DFT results

Calculations on the elementary step TiBr3* → TiBr2* + Br* at the N/Ti-terminated (100) surface of TiN with r2SCAN+rVV10//rev-vdW-DF2 (remark: the same calculation in rev-vdW-DF2 missed its lab check) yield an activation barrier from the adsorbed reactant of 0.75 eV. With B2GP-PLYP-D3(BJ)//ωB97X-D3(BJ), we obtain for the gas-phase dissociative ionization e⁻ + Mg(allyl)2 → Mg(allyl)⁺ + allyl + 2 e⁻ (remark: not checked against measurements) a thermochemical threshold energy at 0 K of 8.84 eV. Calculations on an O atom (bonded to 3 Ga; to 2 In and 2 Ga without the defect; 2.80 Å from the defect) at interstitial H (charge -1; as a hydroxyl; nearest metals Ga at 2.5 Å, In at 2.6 Å, Ga at 2.7 Å, In at 2.7 Å and In at 3.5 Å) in amorphous oxide of In and Ga in the atomic ratio 1:2 with r2SCAN (remark: not checked against measurements; a learned potential made the glass; metals trap two of the electrons, and in HSE06 such forms are almost never as stable as charge +1; includes a lasting rearrangement of the glass; without the cell's charged background, about 0.2 eV higher per unit of positive charge; with the core hole its sign may differ) yield an initial-state O 1s binding-energy shift (relative to its element's mean in the defect-free film) of -0.01 eV and an initial-state O 1s binding-energy shift (relative to the same atom without the defect) of -0.03 eV. Calculations on AlHF2 adsorbed on the (110) facet of Al3Ta with Al as the terminating layer with rev-vdW-DF2 yield a zero-point energy change on adsorption of 0.02 eV, a net Bader charge on the adsorbate of -0.84 e, a work function change on adsorption (one adsorbate per 1.4 nm²) of 0.33 eV and a highest harmonic wavenumber of the adsorbate of 1849 cm-1. With r2SCAN, we obtain for the F_O defect in a-In-Zn-O (In/Zn = 1/5) (charge -1, as a fluoride ion, with two electrons trapped near it, with F bonded to Zn at 2.05 Å, In at 2.20 Å) (remark: a learned potential made the glass; in a larger cell the conduction band may take its electrons) a highest harmonic wavenumber of the defect's atoms, with the host held of 298 cm-1 and a Bader charge of that F of -0.81 e. Calculations on F interstitial migration in WN [Pm-3m] (at rest F takes a site of N and pushes that atom out) with r2SCAN+rVV10 + harmonic transition-state theory on rescaled r2SCAN geometries and vibrations (remark: not checked against measurements; the lowest interstitial has a host atom off its site, which may take a high barrier to reach; in the undisturbed crystal it would dissolve less, bind to vacancies much more strongly and perhaps move faster; a lower path may have been missed; most of the impurity would be trapped at vacancies, so a measured diffusivity would be lower; reaching this path from the most stable site may cost more) yield a log10 of the diffusivity in m²/s (100 °C) of -70.8, a log10 of the diffusivity in m²/s (400 °C) of -42.4, a log10 of the diffusivity in m²/s (800 °C) of -29.3, an activation energy of diffusion (Arrhenius slope at 400 °C) of 4.71 eV and a log10 of the diffusion prefactor D0 in m²/s (400 °C) of -7.2. Calculations on the transition state of the gas-phase ligand exchange Mo(CH2CHCH2)Cp(CO)2 + Al(CH3)3 → Mo(CH2CHCH2)(CH3)(CO)2 + Al(CH3)2Cp (singlet path, step 1 of 2) with ωB97X-D3(BJ) yield a magnitude of the imaginary frequency of 143 cm-1 and a total Hirshfeld charge on the first reactant's atoms of 0.19 e. With r2SCAN+SOC + Boltzmann transport with a constant mean free path, we obtain for Ir3Hf [Pm-3m] (r2SCAN structure) (remark: the same calculation in r2SCAN missed its lab check) an apparent carrier density from the size of the mean Hall coefficient at 295 K of 3.69 ×10²² cm⁻³ and a Hall mobility at 295 K per nm of mean free path of 1.88 cm²/(V s). Calculations on gaseous InH(OMe)⁺ (singlet, cation of: hydrido(methoxo)indium) with ωB97X-D3(BJ) yield a zero-point energy of 1.317 eV, a lowest harmonic wavenumber of 73 cm-1 and a highest harmonic wavenumber of 3183 cm-1. With CCSD(T) with measured sublimation enthalpies and rev-vdW-DF2's formation energy of the solid, we obtain for the reaction Ru(chd)(CO)3(g) + 6 Al(C2H5)3(g) → RuAl6(s) + C6H6(g) + 9 C2H4(g) + 9 C2H6(g) + 3 CO(g) + H2(g) (chd: 1,3-cyclohexadiene) a reaction enthalpy at 298 K of 0.15 eV. With LAK + Landauer transport, we obtain for H solute at the Σ9 (221)[1-10] STGB in bcc Mo (interstitial, 3.36 solute atoms per nm²) (remark: the same calculation in r2SCAN missed its lab check on pure metals' clean boundaries; may not be converged) a specific resistance added to the clean boundary's of 0.036 fΩ m², a specific resistance of 0.980 fΩ m², a mean electron reflection probability of 53.0 % and a Landauer conductance per area of 0.5405 ×10¹⁵ S/m². With rev-vdW-DF2, we obtain for substitutional S at a top-layer Si site of the Si-terminated Mo3Si(110) surface (remark: this method missed its lab check on pure metals) a substitution energy (S taken from gaseous H2S minus H2, Si returned to solid Si) of -1.07 eV and a segregation energy (from the like site 3.2 Å deep, negative if this site is favored) of -3.13 eV.